RhIrCr2 [P4/mmm]
functional: MS-PBEl
remark: doubtful: the cell and its end members may not have kept one structure
energy of mixing ΔE_mix (reference states: CrRh and CrIr, both in space group P4/mmm): -4.910 meV atom⁻¹